DFT results

- bare Ru(0001) slab, reaction Hf(NEtMe)4 → C12H31HfN4* + H* (by C-H scission; Hf(NEtMe)4 = tetrakis(ethylmethylamido)hafnium) at a full inhibitor layer of ethanol (bound by EtOH → C2H5O* + ½ H2; 5.7 per nm²), 1.57 nm² cell, gas at 10 Pa: transition-state theory on r2SCAN+rVV10 (remark: not checked against measurements; a product has no bond to the surface, and might desorb; an unconfirmed saddle; assumes that the H is carried off; the inhibitors move aside, over an unknown barrier; with estimated vibrations) log10 of the net turnover frequency in s⁻¹ at 150 °C, neglecting competing reactions -18.0, log10 of the net turnover frequency in s⁻¹ at 250 °C, neglecting competing reactions -15.9, log10 of the net turnover frequency in s⁻¹ at 350 °C, neglecting competing reactions -14.4
- bare Mo(110) slab, reaction MoO2Br2 → MoO2Br* + Br* at a full inhibitor layer of (dimethylamino)trimethylsilane (bound by SiMe3(NMe2) → SiC5H14N* + ½ H2; 2.0 per nm²), less one molecule per cell,, 1.54 nm² cell, gas at 10 Pa: transition-state theory on optB88-vdW//r2SCAN+rVV10 (remark: not checked against measurements; an upper limit; other bonds change too; with estimated vibrations) log10 of the net turnover frequency in s⁻¹ at 250 °C, neglecting competing reactions 4.1, log10 of the net turnover frequency in s⁻¹ at 400 °C, neglecting competing reactions 4.1, log10 of the net turnover frequency in s⁻¹ at 550 °C, neglecting competing reactions 4.0
- non-crystalline Si3N4 with 4.3 surface NH2 and 4.3 surface NH per square nanometer, reaction N-H* + SiPh(OMe)3 → N-SiPh(OMe)2* + MeOH (SiPh(OMe)3 = trimethoxy(phenyl)silane), 1.16 nm² cell, gas at 10 Pa: transition-state theory on optB88-vdW//r2SCAN+rVV10 (remark: r2SCAN+rVV10 missed its lab check on sticking probabilities; its edge-sharing tetrahedra may be unusually reactive; one patch of a glass that a learned potential made; the adsorbed and transition states count from slightly different forms of the surface; the slab has a lower form) log10 of the net turnover frequency in s⁻¹ at 150 °C, neglecting competing reactions -5.5, log10 of the net turnover frequency in s⁻¹ at 250 °C, neglecting competing reactions -5.2, log10 of the net turnover frequency in s⁻¹ at 350 °C, neglecting competing reactions -4.9, log10 of the net turnover frequency in s⁻¹ at 450 °C, neglecting competing reactions -4.7
- a-HfO2 (6.7 OH/nm²), reaction OH* + pyrrole → NC4H4* + H2O, 1.19 nm² cell, gas at 10 Pa: transition-state theory on HSE06-D3(BJ)//r2SCAN+rVV10 (remark: r2SCAN+rVV10 missed its lab check on sticking probabilities; an approximate top, which may be no true saddle; one patch of a glass that a learned potential made) log10 of the net turnover frequency in s⁻¹ at 150 °C, neglecting competing reactions -2.0, log10 of the net turnover frequency in s⁻¹ at 250 °C, neglecting competing reactions -0.8, log10 of the net turnover frequency in s⁻¹ at 350 °C, neglecting competing reactions -0.1, log10 of the net turnover frequency in s⁻¹ at 450 °C, neglecting competing reactions 0.5
- a-SiO2 (4.1 OH/nm²), reaction O-H* + Zr(NMe2)4 → O-Zr(NMe2)3* + HNMe2 (Zr(NMe2)4 = tetrakis(dimethylamido)zirconium) at a full inhibitor layer of bis(dimethylamino)dimethylsilane (bound by SiMe2(NMe2)2 + H* → SiC4H12N* + C2H7N; 2.1 per nm²), less one molecule per cell,, 1.45 nm² cell, gas at 10 Pa: transition-state theory on optB88-vdW//r2SCAN+rVV10 (remark: not checked against measurements; an upper limit; one patch of a glass that a learned potential made; the reference layer relaxed to a lower form; the slab has a lower form; with estimated vibrations) log10 of the net turnover frequency in s⁻¹ at 150 °C, neglecting competing reactions 4.2, log10 of the net turnover frequency in s⁻¹ at 250 °C, neglecting competing reactions 4.1, log10 of the net turnover frequency in s⁻¹ at 350 °C, neglecting competing reactions 4.1
- a-Al2O3 (7.2 OH/nm²), reaction OH* + OctSH → C8H17S* + H2O (OctSH = 1-octanethiol), 2.22 nm² cell, gas at 10 Pa: transition-state theory on ωB97M-V//r2SCAN+rVV10 (remark: r2SCAN+rVV10 missed its lab check on sticking probabilities; a lower path may exist; one patch of a glass that a learned potential made; the slab has a lower form) log10 of the net turnover frequency in s⁻¹ at 150 °C, neglecting competing reactions -2.3, log10 of the net turnover frequency in s⁻¹ at 250 °C, neglecting competing reactions -2.3, log10 of the net turnover frequency in s⁻¹ at 350 °C, neglecting competing reactions -2.4, log10 of the net turnover frequency in s⁻¹ at 450 °C, neglecting competing reactions -2.5
- bare W(110), reaction SiMe3(OMe) → SiMe3* + OMe* (SiMe3(OMe) = methoxytrimethylsilane), 1.13 nm² cell, gas at 10 Pa: transition-state theory on r2SCAN+rVV10 (remark: this method missed its lab check on sticking probabilities; the product can fall back, so it assumes a further step that takes 1 s; with estimated vibrations) log10 of the net turnover frequency in s⁻¹ at 150 °C, neglecting competing reactions 4.3, log10 of the net turnover frequency in s⁻¹ at 250 °C, neglecting competing reactions 3.5, log10 of the net turnover frequency in s⁻¹ at 350 °C, neglecting competing reactions 2.4, log10 of the net turnover frequency in s⁻¹ at 450 °C, neglecting competing reactions 0.6
- bare Cu(111) slab, reaction Hf(NEtMe)4 → Hf(NEtMe)3* + NEtMe* (Hf(NEtMe)4 = tetrakis(ethylmethylamido)hafnium) at a full inhibitor layer of butylphosphonic acid (bound by BuPO3H2 → PC4H10O3* + ½ H2; 5.4 per nm²), 1.48 nm² cell, gas at 10 Pa: transition-state theory on r2SCAN+rVV10 (remark: not checked against measurements; a surface atom is drawn up, over an unknown barrier; from a constrained structure, not a true saddle; its electronic state is in doubt; the final products' energy is unknown; with estimated vibrations) log10 of the net turnover frequency in s⁻¹ at 150 °C, neglecting competing reactions -46.8, log10 of the net turnover frequency in s⁻¹ at 250 °C, neglecting competing reactions -39.0, log10 of the net turnover frequency in s⁻¹ at 350 °C, neglecting competing reactions -33.6
- clean (100) surface of TiN, reaction [C4H9S]* + Mo(MeCp)(CO)2(NO) → [C4H9S]Mo(MeCp)(CO)(NO)* + CO (Mo(MeCp)(CO)2(NO) = dicarbonyl(methylcyclopentadienyl)(nitrosyl)molybdenum) at a full inhibitor layer of butanethiol (bound by BuSH → C4H9S* + ½ H2; 5.6 per nm²), 1.78 nm² cell, gas at 10 Pa: transition-state theory on rev-vdW-DF2//r2SCAN+rVV10 (remark: not checked against measurements; from a constrained structure, not a true saddle; the final products' energy is unknown; the reference layer relaxed to a lower form; with estimated vibrations) log10 of the net turnover frequency in s⁻¹ at 150 °C, neglecting competing reactions -54.6, log10 of the net turnover frequency in s⁻¹ at 250 °C, neglecting competing reactions -44.9, log10 of the net turnover frequency in s⁻¹ at 350 °C, neglecting competing reactions -38.2
- hydroxylated monoclinic ZrO2(-111), with 4.5 bridging OH per nm², reaction OH* + Hacac → acac* + H2O (Hacac = acetylacetone (enol)), 1.33 nm² cell, gas at 10 Pa: transition-state theory on HSE06-D3(BJ)//r2SCAN+rVV10 (remark: r2SCAN+rVV10 missed its lab check on sticking probabilities; an upper limit; no saddle was found; with estimated vibrations) log10 of the net turnover frequency in s⁻¹ at 150 °C, neglecting competing reactions 4.4, log10 of the net turnover frequency in s⁻¹ at 250 °C, neglecting competing reactions 4.4, log10 of the net turnover frequency in s⁻¹ at 350 °C, neglecting competing reactions 4.3, log10 of the net turnover frequency in s⁻¹ at 450 °C, neglecting competing reactions 4.3